{"formula": "PbTiO3(001) thin-film capacitor (polar tetragonal P4mm phase) with VN(001) electrodes at zero bias (short circuit)", "case": "16 cation planes thick, ending in TiO2 below and PbO above, rock-salt VN strained to fit the film, abrupt single-domain model, polarized toward the top interface", "xc": "r2SCAN+rVV10", "remark": "the same calculation in HSE06 missed its lab check; the electrode is strained by up to 5.3%; sensitive to spin; carriers spilled into the film in r2SCAN+rVV10, so barriers and fields reflect a pinned band edge, not the interface; electrons in the film probably pin an interface's barrier", "EC − EF at the interface that the polarisation points away from [eV]": 0.04, "Schottky barrier for electrons ΦBn (P toward the contact) [eV]": -0.11, "φBp at the interface where P points from the electrode into the film [eV]": 1.99, "hole Schottky barrier height with polarization pointing toward the interface [eV]": 2.15}
{"formula": "dissociation of adsorbed H2O2 into 2 adsorbed OH on Rh(111) at a Cp precoverage of 1.9 nm⁻²", "case": "surface cell area 1.57 nm²", "xc": "harmonic transition-state theory on optB88-vdW//rev-vdW-DF2", "remark": "the same calculation in rev-vdW-DF2 missed its lab check on clean surfaces' barriers", "log10 kf(200 °C) in s⁻¹": 13.0, "log10 kf(300 °C) in s⁻¹": 13.1, "log10 kf(400 °C) in s⁻¹": 13.1, "log10 of the reverse rate constant in s⁻¹ at 300 °C, per site at unit coverages": -10.5}